CV2 (P-3m1, no. 164) | v2-sregTM (remark: doubtful: the average over energy may be far from the value at the Fermi level itself, and can even change the other way) | DOS within ~0.2 eV of EF 0.450 states/eV per atom